compound; case; functional; remark; result
Mo (110), bare; butyl(dimethylamino)dimethylsilane adsorbed, 1.12 nm² cell; RPBE//r2SCAN+rVV10; "not checked against measurements; crowded by its periodic images"; molecular adsorption energy, E(surface + molecule) − E(surface) − E(molecule) 0.73 eV
amorphous In-Ga oxide (In:Ga = 1:2); "Ga atom (bonded to 4 O; 3.75 Å from the defect) at interstitial H (charge -1; as a hydroxyl; nearest metals In at 2.4 Å, In at 2.7 Å, In at 2.7 Å, In at 2.8 Å and In at 3.0 Å)"; HSE06 on r2SCAN geometries; "such values missed their lab check; a learned potential made the glass; it may ionize in a larger cell; metals trap two of the electrons, and in HSE06 such forms are almost never as stable as charge +1; includes a lasting rearrangement of the glass"; ⁷¹Ga NMR quadrupolar coupling parameter C_Q 15.2 MHz
gaseous SiO2; name: silicon dioxide; ωB97M-V//ωB97X-D3(BJ); -; "proportion of Si 3s character in the extra electron's orbital in the optimised anion structure 37 %; proportion of O 2p character in the extra electron's orbital in the optimised anion structure 35 %; proportion of Si 3p character in the extra electron's orbital in the optimised anion structure 15 %; weight of the relaxed anion's excess-electron orbital outside the span of the occupied free-atom shells 12 %; r_rms (added-electron orbital, anion at its optimized geometry) 1.8 angstrom"
bare (111)-oriented platinum surface; ordered monolayer of the thiol C12H10S (R-SH → RS* + ½ H2, R = biphenyl-4-yl), 5 molecules per nm², 2 per cell; BEEF-vdW on rev-vdW-DF2 geometries; "this kind of calculation missed its lab check; such changes were mostly too negative"; WF shift vs. uncoated substrate -2.43 eV
V_O complex with 2 N replacing 2 neighboring O, near the a-Al2O3/a-InGa3Zn2O8 interface; 0.3 Å into the amorphous InGa3Zn2O8 from interface 1; HSE06 hybrid DFT; "one site in one model; a metastable level; this method missed its lab check"; ε(+1/0) − E_VBM, a-InGa3Zn2O8 1.97 eV
bare Si(100), with buckled dimers (p(2×2)); N atom (bonded to 2 H and C, and to Si of the surface) of intact adsorbed MeNH2, coverage 0.85 per nm²; r2SCAN on r2SCAN+rVV10 geometries; -; "initial-state Bader charge of N (no core hole) -1.43 e; Bader charge on N in the core-hole state, including the charge of the hole -1.36 e; Bader electron gain ΔN of the adsorbate in response to core ionization (overestimates the transferred charge) 0.27"
the reaction AlH2Cl* → AlHCl* + H* on Al/Ni-terminated NiAl(110); -; optB88-vdW//rev-vdW-DF2; the same calculation in rev-vdW-DF2 missed its lab check; "activation barrier relative to the adsorbed reactant 0.10 eV; transition-state energy relative to the gas-phase reactant -1.79 eV"
reduced-density amorphous InGaZnO4 (ρ = 4.75 g cm⁻³); "In atom (neighbours O at 2.05, 2.09, 2.10 and 2.16 Å; H at 2.25 Å; nearest metal Ga at 3.23 Å; 2.25 Å from the defect) at an O vacancy holding one H (charge 0; as H on metal; the missing O was bonded to 2 In and 1 Ga; nearest metals Ga at 1.6 Å, In at 2.3 Å, In at 3.2 Å, Ga at 3.3 Å and In at 3.6 Å)"; HSE06 on r2SCAN geometries; "not checked against measurements; a learned potential made the glass; this method's Ga and In couplings were 30 to 70% too small in two measured radicals; the isotropic part lacks core polarization; this form is never the stable one in HSE06"; "isotropic hyperfine constant A_iso of ¹¹⁵In 296 MHz; weakest principal hyperfine coupling to the indium-115 nucleus 289 MHz; principal hyperfine parameter A_ii of ¹¹⁵In (second largest in magnitude) 289 MHz; largest-magnitude principal value of the ¹¹⁵In hyperfine tensor 311 MHz"
CH3CHC adsorbate on the Si termination of hexagonal MoSi2(10-11); -; RPBE//rev-vdW-DF2; the same calculation in rev-vdW-DF2 missed its lab check; ΔE_form (ref. CH4(g) and H2(g)) 3.43 eV
H substituting for O in an orthorhombic Hf0.5Zr0.5O2 stack between TiN(111) electrodes with 5.6 nm⁻² excess O; 1.2 Å from the electrode's outer plane at interface 2, at a site bonded to 3 Ti + 1 Zr, 6.3×10¹³ per cm²; r2SCAN meta-GGA; "one site in one model; another form of the defect shifts it differently; the oxide holds a little charge at the Fermi level; only its sign was checked against measurements"; ΔSBH for electrons (positive = increase in effective work function) -0.03 eV
rutile TiO2 with 1 Pb for Ti and 1 O vacancy in 16 formula units; lowest arrangement found, stress-free, space group Cm, the ideal rutile cell's axes a ≤ b, single domain at 0 K and fixed strain; r2SCAN+rVV10 with PBEsol's Born charges and ε∞; "this method missed its lab check; the rutile cell is partly reconstructed; the rutile cell can't hold a distortion that may lower it; the cell is polar, so this may be a frozen ferroelectric's response; undoped rutile TiO2 comes out much too soft"; "relative permittivity ε_r in the c direction from the D–E chord between ±1 MV/cm 201; field-induced polarization at 1 MV/cm along c (stiffer field polarity) 14.68 μC/cm²; stored energy per unit volume at 1 MV/cm applied along c in the stiffer sense 6.68 J/cm³; induced polarization at 1 MV/cm in the softer direction along the c axis 20.66 μC/cm²; volumetric energy density stored on charging to 1 MV/cm along c with the softer bias polarity 9.29 J/cm³"
SiF4/a-Si3N4 (4.3 NH2 nm⁻², 4.3 NH nm⁻²); coverage 0.86 per nm², reacted: split into SiF3 (on N) and F (on Si), 1 Si-F bond opened; ωB97M-V//r2SCAN+rVV10; "not checked against measurements; one small patch, and a learned potential made the glass; the surface is metastable, as it has a lower form; other products may be lower"; E_ads for reactive adsorption from the gas phase (negative if exothermic) -1.25 eV
Sc-doped wurtzite GaN with Sc on 8.33% of cation sites; stress-free, one quasi-random Ga44Sc4N48 cell, single domain; DFT (PBEsol); the same calculation in r2SCAN+rVV10 missed its lab check; "piezoelectric coefficient d33 4.0 pm/V; piezoelectric coefficient d31 -1.9 pm/V; piezoelectric coefficient d15 -3.4 pm/V; thin-film piezoelectric coefficient d33,f along c, substrate-clamped 2.83 pm/V"
Si-Si cleavage reaction between F⁻(aq) and the Si(SiH3)2(OH)-SiH3 cluster model of silicon; 6 further explicit waters, etchant at 1 mol/L, associative path; PBE0-D3(BJ)/SMD//B3LYP-D4; "this method missed its lab check; rough, as its top isn't a saddle"; "Gibbs free energy barrier at 25 °C (largest rise from the reactants or any preceding minimum) 69.6 kJ mol⁻¹; decadic logarithm of the Eyring–Polanyi rate per bond in s⁻¹ at 25 °C with etchant at 1 mol dm⁻³ 0.6"
gaseous ReCl4; -; ωB97M-V//ωB97X-D3(BJ); strong spin-orbit coupling is left out; energy of the doublet relative to the quartet 17.3 kJ/mol
an adatom of F on free-standing monolayer 1T-SnS2; -; r2SCAN+rVV10 + spin-orbit coupling; "the same atoms are lower as another defect; such values missed their lab check"; "charge-state transition level (+/−) referenced to the VBM 1.05 eV; charge-state transition level (+/−) under the CBM 0.90 eV; position of the +1/-1 defect transition level relative to E_vac -6.06 eV"
WSi2 (tungsten disilicide); [3-31]-oriented step edge on the (110) face, C11b structure, unreconstructed, one layer high, from the vicinal (2 1 -3) surface with terraces 3.4 Å wide, mean over the Si atoms with 9 neighbours within 3.13 Å; DFT (PBEsol); -; "outward displacement from the bulk position normal to the vicinal surface 0.14 angstrom; mean bond strain with respect to the bulk crystal 0.2 %"
cerium-doped Hf0.25Zr0.75O2, antipolar orthorhombic phase (Pbca), dopant concentration 6.25% of cation sites; stress-free, one quasi-random Zr23Hf7Ce2O64 cell; HSE06 on r2SCAN+rVV10 geometries; not checked against measurements; "top of the occupied states relative to that of the polar Pca2_1 phase, anion-aligned -0.12 eV; CBO with respect to the polar Pca21 phase, aligned at the anions 0.02 eV"
gas-phase dissociation Mo(allyl)(CO)2 → Mo(CO)2 + allyl; -; r2SCAN-D4//ωB97X-D3(BJ); "not checked against measurements; a ground state's spin is unsure"; bond cleavage energy at 0 K 2.81 eV
aqueous Ga(OH)2(H2O)-NHGa(OH)2(H2O) + HF + H3O⁺ reaction (Ga–N cleavage, GaN cluster model); 3 further explicit waters, etchant at 1 mol/L, its parts already together, a path on which the metal first binds the new group; ωB97M-V/C-PCM//B3LYP-D4; "this method missed its lab check; the metal has fewer neighbors than in many solids, so may react far more easily than its film; the metal may hold too few waters; ωB97M-V's barriers on metals are below measured ones; forms with a further bridge, which can be much lower, were left out"; "Gibbs free energy barrier at 25 °C (largest rise from the reactants or any preceding minimum) 81.7 kJ mol⁻¹; common logarithm of the transition-state theory (TST) rate per bond per second with 1 molar pre-associated etchant at 25 °C -1.5"
Zn-doped wurtzite BeO with Zn on 50% of cation sites; stress-free, one quasi-random Be24Zn24O48 cell; r2SCAN+rVV10; -; "volumetric mass density 4.873 g cm⁻³; ω_eff,⊥ of the polar phonons (⊥ c) 507 cm⁻¹; effective frequency of polar phonons polarized along c 490 cm⁻¹"
reaction Ir(cod)* + O* → Ir* + cyclo[CH(O)CH2CH2CHCHCH2CH2CH]* on Ir(111); cod: 1,5-cyclooctadiene; optB88-vdW//rev-vdW-DF2; this method puts whole depositions too far uphill; ΔE_rxn (species adsorbed separately) 1.71 eV
NiSi2 (nickel disilicide); close-packed A-step edge (square microfacet) on the (111) face, fluorite structure, unreconstructed, terrace ending in a whole Si-Ni-Si layer, one layer high, from the vicinal (223) surface with terraces 15.4 Å wide, lowest-energy edge termination in PBEsol at midway chemical potentials, whose least coordinated atom is Si with 5 neighbours, stoichiometric; RPBE on rescaled PBEsol geometries; such dipoles came out smaller than the few measured ones; electric dipole moment of one repeat length of step (positive for work function change ΔΦ < 0) -0.248 D
amorphous InGaZnO_x (In/Ga/Zn molar ratio 2/2/1); "O atom (bonded to 2 Ga and 1 Zn; 3.13 Å from the defect) at interstitial H (charge -1; as a hydroxyl; nearest metals Zn at 2.4 Å, Ga at 2.5 Å, In at 2.5 Å, In at 3.0 Å and Ga at 3.2 Å)"; LAK on r2SCAN geometries; "such values missed their lab check; a learned potential made the glass; it may ionize in a larger cell; metals trap two of the electrons, and in HSE06 such forms are almost never as stable as charge +1"; C_Q(¹⁷O) 5.29 MHz